Calculated properties

TASK run on near-interface Ga dangling bond (N3 backbonds) + SH, Si3N4 on polar GaN, in the GaN, 0.6 Å away from interface 1 with Si3N4, gallium face (0001) (remark: one site in one model; a metastable level in HSE06; the glass itself may hold the carrier; a lower structure may be missing; a nearby site is lower; a lower state of another sort isn't counted; the same calculation in HSE06 missed its lab check) finished: (+1/0) charge transition level above the VBM of GaN = 0.39 eV
HSE06 run on O-vacancy–2H complex near the interface of a SiO2 overlayer on the polar GaN faces, GaN(0001)/a-SiO2, Ga face, interface 1, distance 2.5 Å into a-SiO2 (remark: one site in one model; the defect moves or rebonds away from this site; this method missed its lab check) finished: (+2/0) charge transition level above the VBM of GaN = 2.00 eV